Q: What does r2SCAN+rVV10 give for a surface Si atom (bonded to 4 Ni and Si, and to N of the adsorbate; 0.1 Å above the adsorbate-free surface's top heavy atom; one of 2 alike) beside intact adsorbed Hf(NMe2)4 on clean NiSi(010) surface (indexed in Pnma with b as the shortest axis) (coverage 0.44 × 10¹⁴ cm⁻²) (remark: the thin slab distorts; the surface is metastable, as it has a lower form; partly dissociated, with a bond stretched by over 18%)?
A: The length of the shortest silicon–nickel bond is 2.27 angstrom, the maximum Si–Ni bond length is 2.41 angstrom, the r(Si-Si) is 2.48 angstrom and the interatomic distance of the Si-N bond (substrate to adsorbate) is 1.86 angstrom.